When a W(Fe) center in cubic Co2FeSi (space group Fm-3m) (1 of 8 replaced) is calculated with GGA-PBEsol (remark: doubtful), the spin polarisation near the Fermi level is -56.59 %.
We ran r²SCAN+rVV10 on a Rh(Ir) center in hexagonal CrIr (space group P-6m2) (1 of 18 replaced) and found that its substitution energy is 0.2 eV.
When a (0 1 0) slab of orthorhombic Pt6Cu5Al (space group Cmmm) (slab thickness = 5.9 Å) is calculated with GGA-PBEsol, the surface energy is 2.1 J/m2.
When Ta2WMn (space group Pmma) is calculated with HSE06, the density of states within about 0.4 eV of the Fermi level is 0.446 states/eV per atom, the shear modulus (Hill average) is 116.8 GPa, the Young's modulus (Hill average) is 303.8 GPa, the Poisson's ratio (Hill average) is 0.301, the longitudinal speed of sound in a polycrystal is 5.056 km/s and the transverse speed of sound in a polycrystal is 2.698 km/s.
We ran optB88-vdW on a Hf(Ta) center (site 1 of 2) in trigonal Ti2TaNbC2 (space group P3m1) (25% Hf-doped) and found that its density of states within about 0.4 eV of the Fermi level is 0.779 states/eV per atom.
We ran SOGGA on monoclinic Ca2Pd2SnGe3 (space group Cm) (remark: doubtful: it includes the strain energy of another functional's geometry) and found that its energy of mixing from CaPdSn2 and CaPdGe2 in the Cmcm structure is 12.91 meV/atom.
When a (1 1 0) slab of tetragonal FeRh5Ga4 (space group P4/mmm) (slab thickness = 8.4 Å) is calculated with r²SCAN+rVV10, the density of states within about 0.2 eV of the Fermi level is 0.438 states/eV per atom, the spin polarisation near the Fermi level is -5.27 % and the largest spin moment on one atom is 3.503 μB.
When monoclinic Ca2Ga3Al (space group Cm) is calculated with r²SCAN, the lattice constant a is 10.56 Å, the lattice constant b is 4.522 Å, the lattice constant c is 7.383 Å, the density is 4.114 g/cm³, the mean distance to the nearest neighbour is 2.778 Å and the β of the conventional cell is 133.6 °.
When tetragonal FePt4Pd (space group P4/mmm) is calculated with GGA-PBEsol, the lattice constant a is 2.723 Å, the lattice constant c is 11.65 Å, the density is 18.12 g/cm³, the mean distance to the nearest neighbour is 2.674 Å and the shortest distance between two atoms is 2.625 Å.
When the (100) surface of Zr5TiC6 (space group C2/m) (13.8 Å film) is calculated with r²SCAN+SOC, the density of states within about 0.2 eV of the Fermi level is 0.127 states/eV per atom.
We ran SOGGA on a neutral v(Cu) center (site 2 of 2) in rhombohedral BaNiCu2 (space group R3m) (32-atom simulation cell) and found that its density of states within about 0.4 eV of the Fermi level is 0.619 states/eV per atom.
When rhombohedral Ta5Nb2Co6 (space group R-3m) is calculated with HSE06, the density of states within about 0.4 eV of the Fermi level is 0.686 states/eV per atom.
We ran r²SCAN-L on tetragonal ScZr4N4 (space group I4/m) and found that its density of states within about 0.2 eV of the Fermi level is 0.380 states/eV per atom.
We ran HSE06 on trigonal neodymium oxysulphide (space group P-3m1) and found that its largest spin moment on one atom is 2.819 μB.
We ran HSE06 on Ca2Ag3AuSi2S8 (space group P2) and found that its theoretical band gap is 2.0 eV.
We ran optB88-vdW on an Ag(Mn) center (next to 4 Al and 4 Mn) in cubic Mn2CoAl (space group F-43m) (6.25% Ag-doped) (remark: doubtful: the moment doesn't fit the electron count, so bands are partly filled on this k-mesh) and found that its net spin moment of the cell is 53.85 μB and its largest spin moment on one atom is 3.172 μB.
When monoclinic Cs2BaCd2Se4 (space group C2/m) is calculated with SevenNet-0+D3(BJ) (machine-learned potential), the shear modulus (Hill average) is 10.71 GPa, the Young's modulus (Hill average) is 27.57 GPa, the Poisson's ratio (Hill average) is 0.287, the longitudinal speed of sound in a polycrystal is 2.667 km/s, the transverse speed of sound in a polycrystal is 1.458 km/s and the elastic Debye temperature is 148.6 K.
We ran HSEsol on Zn2SSe (space group Pmn21) and found that its theoretical band gap is 2.7 eV.
When a neutral Ag interstitial in CsAg3F6 (space group P1) (30-atom cell, from the pure elements) is calculated with N12 (remark: doubtful: it includes the strain energy of another functional's geometry), the formation energy is 0.2 eV.
We ran HSE06 on Ga substituting for Si (6-fold site) in BaSi4O9 (space group P-6c2) (1 in 8) and found that its theoretical widest gap near the Fermi level is 6.002 eV and its theoretical gap between filled and empty levels is 0.000 eV.
We ran GGA-PBEsol on a (11-20) slab of rhombohedral Cd2Zn2S3Te (space group R3m) (slab thickness = 8.1 Å) and found that its theoretical smallest direct gap is 1.603 eV.
When a neutral v(Pd) center in hexagonal La2PdAgGe2 (space group P-6m2) (24-atom simulation cell) is calculated with r²SCAN, the density of states within about 0.4 eV of the Fermi level is 0.548 states/eV per atom.
When a (1 1 0) slab of monoclinic gold (space group C2/m) (slab thickness = 9.9 Å) is calculated with vdW-DF-cx (remark: doubtful), the work function is 5.4 eV. In experiments on Au (fcc, Fm-3m), the work function is 5.2 eV (single crystal, (110) face).
We ran MS-PBEl on the (010) surface of NaO2Br (space group P21/c) (17.0 Å film) and found that its ionization energy is 4.6 eV.